First-principles data

Within MS2, Si₂GeO₆ [C222] (remark: doubtful: it includes the strain energy of another functional's geometry) is found to have a ΔE_mix vs. P6222 SiO₂ and P6222 GeO₂ of 5.921 meV per atom.